DFT results

We ran r²SCAN's bands with HSE06's correction to the gap (with spin-orbit coupling) on BaPbSn$_2$O$_6$ (space group Imm2) (temperature: 300, carriers: electrons, doping: 19) and found that its theoretical SOC-corrected band gap is 2.55 eV.
When Ge$_4$Te$_3$I$_2$ (space group Cm) is calculated with optB88-vdW, the formation enthalpy is -0.17 eV/atom.
When HoCO2N (space group Cc) is calculated with r2SCAN, the theoretical density is 6.48 g/cc and the energy relative to competing phases is 187 meV atom⁻¹.
We ran r²SCAN+rVV10 on elpasolite-type K$_2$NaGaF$_6$ (space group Fm$\bar{3}$m) and found that its static ε$_r$ is 6.6.
We ran r2SCAN on K3NaB3N3 (space group P3) and found that its ω$_p$,mid/ω$_p$,max (principal values) is 1.
We ran r²SCAN, for the best-conducting or the mean polarisation on Cs2Mg4In2P3 (space group I4/mmm) (wavelength: 633, thickness: 10) and found that its lowest plasmon resonance energy (max-conductivity or avg. polarization) is 2.34 eV.
When SrMg2Sb2 (space group P-3m1) is calculated with r²SCAN, of the electrons alone, at long wavelengths, the Δn is 0.011 and the RI is 2.912.
We ran PBEsol on BiTe$_2$ (space group P$\bar{3}$m1) and found that its net magnetization is 0.00 μ_B/atom.
When ScCuBeP$_2$ (space group P3m1) is calculated with r2SCAN, the current spin polarization P (majority minus minority) is 0.0 %.
When LiRh2Ge (space group Fm-3m) is calculated with r2SCAN, the theoretical density is 9.42 g/cc, the energy relative to competing phases is -209 meV atom⁻¹, the crystal binding energy relative to isolated atoms is 4.76 eV/atom and the DOS at the Fermi level is 0.25 per eV per atom.
We ran r2SCAN on CsAc$_2$CuS$_4$ (space group Cmcm) and found that its theoretical density is 5.48 g/cc, its energy relative to competing phases is -2 meV atom⁻¹ and its crystal binding energy relative to isolated atoms is 4.86 eV/atom.
When CoCu$_2$AgAu$_7$O$_2$ (space group R3m) is calculated with r²SCAN+rVV10, the maximum plasma frequency over all directions is 7.79 eV and the range of the plasma energy ħω_p over all directions (highest minus lowest) is 6.49 eV.